DFT results

Task: estimate the DFT-r2SCAN result for the Σ73 (661)[1-10] symmetric tilt grain boundary in fcc Al (remark: not checked against measurements).
Answer: work of separation W_sep to relaxed, clean crystal surfaces 1.75 J m⁻² and ideal work of cleavage of the bulk crystal on the GB planes 2.23 J m⁻²

Task: estimate the DFT-r2SCAN result for the (31-41) twin boundary in A3 Re (remark: not checked against measurements).
Answer: work of separation W_sep to relaxed, clean crystal surfaces 5.35 J m⁻² and ideal work of cleavage of the bulk crystal on the GB planes 6.90 J m⁻²

Q: What does DFT-r2SCAN give for hcp-Os symmetric tilt GB, GB plane (20-23), tilt axis [1-210] (remark: not checked against measurements)?
A: The work of separation W_sep to relaxed, clean crystal surfaces is 5.49 J m⁻² and the ideal work of cleavage of the bulk crystal on the GB planes is 7.74 J m⁻².

Task: estimate the DFT-r2SCAN result for the Σ3 (55-1)/(117)[1-10] asymmetric tilt grain boundary in rock-salt ZrN (remark: not checked against measurements; a lower structure may exist).
Answer: work of separation W_sep to relaxed, clean crystal surfaces 3.11 J m⁻²

Q: What does DFT-r2SCAN give for the Σ17 [001] symmetric tilt grain boundary on the (410) plane of rocksalt TiC (remark: not checked against measurements)?
A: The work of separation W_sep to relaxed, clean crystal surfaces is 2.16 J m⁻² and the ideal work of cleavage of the bulk crystal on the GB planes is 4.80 J m⁻².

Task: estimate the DFT-r2SCAN result for the (310) twin boundary in monoclinic HfO2 (remark: not checked against measurements; a lower structure may exist).
Answer: work of separation W_sep to relaxed, clean crystal surfaces 3.00 J m⁻²

Q: What does DFT-r2SCAN give for the Σ5 (210)[001] symmetric tilt grain boundary in diamond-cubic Ge (remark: not checked against measurements)?
A: The work of separation W_sep to relaxed, clean crystal surfaces is 2.00 J m⁻² and the ideal work of cleavage of the bulk crystal on the GB planes is 2.36 J m⁻².

Task: estimate the DFT-r2SCAN result for the β-Sn (323) twin boundary (remark: not checked against measurements; r2SCAN puts another bulk phase lower; a lower structure may exist; may depend on the cell's size; the boundary is a wide layer).
Answer: work of separation W_sep to relaxed, clean crystal surfaces 0.76 J m⁻²

Task: estimate the DFT-r2SCAN result for the Σ61 (11 1 0)[001] symmetric tilt grain boundary in bcc W (remark: not checked against measurements).
Answer: work of separation W_sep to relaxed, clean crystal surfaces 6.91 J m⁻² and ideal work of cleavage of the bulk crystal on the GB planes 8.70 J m⁻²

Task: estimate the DFT-r2SCAN result for the Σ3 (441)/(225) [1-10] asymmetric tilt GB in bcc Ta (remark: not checked against measurements; a lower structure may exist; may depend on the cell's size).
Answer: work of separation W_sep to relaxed, clean crystal surfaces 4.48 J m⁻²

Task: estimate the DFT-r2SCAN result for the Σ59 (553)[1-10] symmetric tilt grain boundary in rock-salt MgO (remark: not checked against measurements).
Answer: work of separation W_sep to relaxed, clean crystal surfaces 5.40 J m⁻² and ideal work of cleavage of the bulk crystal on the GB planes 7.80 J m⁻²

Q: What does DFT-r2SCAN give for the Σ93 (825)[11-2] symmetric tilt grain boundary in fcc Rh (remark: not checked against measurements)?
A: The work of separation W_sep to relaxed, clean crystal surfaces is 3.88 J m⁻² and the ideal work of cleavage of the bulk crystal on the GB planes is 5.45 J m⁻².

Task: estimate the DFT-r2SCAN result for fcc silver bicrystal with a Σ3 [1-10] asymmetric tilt boundary joining (77-5) and (-1 -1 11) planes (remark: not checked against measurements; may depend on the cell's size).
Answer: work of separation W_sep to relaxed, clean crystal surfaces 1.66 J m⁻²

Q: What does DFT-r2SCAN give for the (31-43) twin boundary in A3 Zr (remark: not checked against measurements; r2SCAN puts another bulk phase lower; may depend on the cell's size; the boundary is a wide layer)?
A: The work of separation W_sep to relaxed, clean crystal surfaces is 3.01 J m⁻².

Task: estimate the DFT-r2SCAN result for the Σ83 (735)[11-2] symmetric tilt grain boundary in rock-salt HfN (remark: not checked against measurements).
Answer: work of separation W_sep to relaxed, clean crystal surfaces 2.97 J m⁻² and ideal work of cleavage of the bulk crystal on the GB planes 4.96 J m⁻²

Task: estimate the DFT-r2SCAN result for the Σ29 (730)[001] symmetric tilt grain boundary in rock-salt TiN (remark: not checked against measurements).
Answer: work of separation W_sep to relaxed, clean crystal surfaces 2.38 J m⁻² and ideal work of cleavage of the bulk crystal on the GB planes 4.36 J m⁻²

Task: estimate the DFT-r2SCAN result for the Σ39 (111) twist grain boundary in diamond-cubic Si (remark: not checked against measurements).
Answer: work of separation W_sep to relaxed, clean crystal surfaces 2.50 J m⁻² and ideal work of cleavage of the bulk crystal on the GB planes 3.12 J m⁻²

Q: What does DFT-r2SCAN give for the (22-47) twin boundary of TaN in its WC-type structure (remark: not checked against measurements; a lower structure may exist)?
A: The work of separation W_sep to relaxed, clean crystal surfaces is 4.03 J m⁻².

Task: estimate the DFT-r2SCAN result for the (21-31) twin boundary of TiB₂ in its AlB₂-type structure (remark: not checked against measurements).
Answer: work of separation W_sep to relaxed, clean crystal surfaces 5.10 J m⁻² and ideal work of cleavage of the bulk crystal on the GB planes 8.04 J m⁻²

Q: What does DFT-r2SCAN give for hcp-Ti symmetric tilt GB, GB plane (30-34), tilt axis [1-210] (remark: not checked against measurements; r2SCAN puts another bulk phase lower)?
A: The work of separation W_sep to relaxed, clean crystal surfaces is 3.26 J m⁻².

Q: What does DFT-r2SCAN give for the Σ15 (5-12)[11-2] symmetric tilt grain boundary in diamond-cubic C (remark: not checked against measurements; a lower structure may exist)?
A: The work of separation W_sep to relaxed, clean crystal surfaces is 6.16 J m⁻².

Q: What does DFT-r2SCAN give for the Σ59 (3 3 10)[1-10] symmetric tilt grain boundary in bcc Nb (remark: not checked against measurements; may depend on the cell's size)?
A: The work of separation W_sep to relaxed, clean crystal surfaces is 3.87 J m⁻².

Task: estimate the DFT-r2SCAN result for the Σ9 (552)/(-1-12)[1-10] asymmetric tilt grain boundary in bcc Fe (remark: not checked against measurements; r2SCAN probably overstates its magnetism).
Answer: work of separation W_sep to relaxed, clean crystal surfaces 3.89 J m⁻²

Q: What does DFT-r2SCAN give for the (112)[1-10] symmetric tilt grain boundary in rutile TiO2 (remark: not checked against measurements; may depend on the cell's size)?
A: The work of separation W_sep to relaxed, clean crystal surfaces is 2.10 J m⁻².